Calculated properties

| Compound | System | Method | Remark | Result |
|---|---|---|---|---|
| methylated amorphous SiO2 (a model of SiOCH), with 2.8 Si-CH3 and 1.4 OH per nm² | reaction O-H* + TiCl4 → O-TiCl3* + HCl, 1.45 nm² cell, gas at 10 Pa | transition-state theory on r2SCAN+rVV10 | this method missed its lab check on sticking probabilities; one patch of a glass that a learned potential made; the slab may have a lower form | activation energy of the reaction from the adsorbed state, from the local Arrhenius slope at 250 °C 0.45 eV; log10 of the attempt frequency for reaction from the adsorbed state in s⁻¹ at 250 °C 12.7; log10 k_fwd (k_fwd in s⁻¹, adsorbed reactant) at 250 °C 8.3; log10 of the rate constant of the reverse reaction in s⁻¹ at 250 °C 7.1; log10 of the reaction probability per surface collision at 250 °C -3.9 |
| amorphous Al2O3 with 7.2 OH nm⁻² after the reaction O-H* + WF6 → O-WF5* + HF | reaction WF5* + H2 → WHF4* + HF, at a gas pressure of 10 Pa, in a 1.11 nm² simulation cell | transition-state theory on HSE06-D3(BJ)//r2SCAN+rVV10 | not checked against measurements; one patch of a glass that a learned potential made; the precursor's own reaction is doubtful; the slab has a lower form | activation energy of the reaction from the adsorbed state, from the local Arrhenius slope at 250 °C 1.72 eV; log10 k_fwd (k_fwd in s⁻¹, adsorbed reactant) at 250 °C -5.6; log10 of the rate constant of the reverse reaction in s⁻¹ at 250 °C 3.1; Arrhenius activation energy of the gaseous product's desorption step, 250 °C 0.75 eV; 250 °C desorption rate constant of the gaseous product, as log10(k/s⁻¹) 8.6; log10 of the reaction probability per surface collision at 250 °C -18.8 |
| β-Si3N4(0001) with 6.0 OH/nm² and 6.0 NH/nm² | reaction O-H* + Mo(MeCp)(CO)2(NO) → O-Mo(CO)2(NO)* + MeCpH (Mo(MeCp)(CO)2(NO) = dicarbonyl(methylcyclopentadienyl)(nitrosyl)molybdenum), at a gas pressure of 10 Pa, in a 1.50 nm² simulation cell | transition-state theory on rev-vdW-DF2//r2SCAN+rVV10 | this method missed its lab check on sticking probabilities; a higher saddle may lie on the way; an unconfirmed saddle; the slab has a lower form | activation energy of the reaction from the adsorbed state, from the local Arrhenius slope at 250 °C 1.44 eV; log10 k_fwd (k_fwd in s⁻¹, adsorbed reactant) at 250 °C -1.7; log10 of the reaction probability per surface collision at 250 °C -14.4 |
| bare Mo(110) surface | reaction Mo(NtBu)2(NMe2)2 → Mo(NtBu)2(NMe2)* + NMe2* (Mo(NtBu)2(NMe2)2 = bis(tert-butylimido)bis(dimethylamido)molybdenum) at a full inhibitor layer of pyridine (bound by pyridine → C5H4N* + ½ H2; 4.6 per nm²), less one molecule per cell,, at a gas pressure of 10 Pa, in a 1.54 nm² simulation cell | transition-state theory on r2SCAN+rVV10 | not checked against measurements; from a constrained structure, not a true saddle; its electronic state is in doubt; the top may be a constrained point on the way into the layer; with estimated vibrations | activation energy of the reaction from the adsorbed state, from the local Arrhenius slope at 250 °C 2.10 eV; log10 of the attempt frequency for reaction from the adsorbed state in s⁻¹ at 250 °C 9.5; log10 k_fwd (k_fwd in s⁻¹, adsorbed reactant) at 250 °C -10.8 |
| bare Ru(0001) surface | reaction Ru(EtCp)2 → C14H17Ru* + H* (by C-H scission; Ru(EtCp)2 = bis(ethylcyclopentadienyl)ruthenium) at a full inhibitor layer of trimethoxy(propyl)silane (bound by Si(nPr)(OMe)3 → SiC6H15O3* + ½ H2; 1.9 per nm²), less one molecule per cell,, at a gas pressure of 10 Pa, in a 1.57 nm² simulation cell | transition-state theory on optB88-vdW//r2SCAN+rVV10 | not checked against measurements; with estimated vibrations | activation energy of the reaction from the adsorbed state, from the local Arrhenius slope at 250 °C 0.06 eV; log10 k_fwd (k_fwd in s⁻¹, adsorbed reactant) at 250 °C 12.5; log10 of the rate constant of the reverse reaction in s⁻¹ at 250 °C 7.0; log10 of the reaction probability per surface collision at 250 °C 0.0 |
| bare W(110) | reaction HfCl4 → HfCl3* + Cl* at a full inhibitor layer of 3-hexyne (bound by hexyne → C6H9* + ½ H2; 3.4 per nm²), 1.48 nm² cell, gas at 10 Pa | transition-state theory on rev-vdW-DF2//r2SCAN+rVV10 | not checked against measurements; the top may be a constrained point on the way into the layer; with estimated vibrations | activation energy of the reaction from the adsorbed state, from the local Arrhenius slope at 250 °C 1.62 eV; log10 k_fwd (k_fwd in s⁻¹, adsorbed reactant) at 250 °C -4.3; log10 of the rate constant of the reverse reaction in s⁻¹ at 250 °C 9.4; lg(rf / s⁻¹) per site, reverse reaction excluded, T = 250 °C -13.9 |
| TiN(111) + 1 ML O (next-layer N sites) + 1/3 ML H (on O) | reaction Mo(CO)6 → Mo(CO)5* + CO, at a gas pressure of 10 Pa, in a 0.93 nm² simulation cell | transition-state theory on optB88-vdW//r2SCAN+rVV10 | r2SCAN+rVV10 missed its lab check on sticking probabilities; the saddle may be that of another motion | activation energy of the reaction from the adsorbed state, from the local Arrhenius slope at 250 °C 1.24 eV; log10 k_fwd (k_fwd in s⁻¹, adsorbed reactant) at 250 °C 1.2; log10 of the rate constant of the reverse reaction in s⁻¹ at 250 °C 4.9; log10 of the reaction probability per surface collision at 250 °C -10.9 |